{"compound": "baddeleyite-type hafnium dioxide", "system": "point defect C_i, total magnetization (μB): 0 for q = +4, 1 for q = +3, metastable minimum for q = +4", "method": "DD-r²SCAN + one-dimensional multiphonon theory with HSE06 coupling", "remark": "one charge is never the lowest (negative U); the host also self-traps holes; the repulsion is overstated; such values missed their lab check badly, and real capture can be far faster", "direct multiphonon capture cross-section at 300 K (hole capture at charge +3) [cm²]": 4.7e-22}